Calculated properties

Task: estimate the r2SCAN+rVV10 result for interstitial W in rhombohedral Sb2Te3 [R-3m].
Answer: dNN(W–Sb) at q = +2 2.74 Å

Task: estimate the r2SCAN+rVV10 result for a substitutional W impurity at the Ga site (W_Ga) in cubic gallium antimonide (remark: this charge state isn't settled).
Answer: dNN(W–Sb) at q = 0 2.66 Å, W dopant offset from the lattice site at q = 0 0.05 Å, dNN(W–Sb) at q = -1 2.59 Å and W dopant offset from the lattice site at q = -1 0.01 Å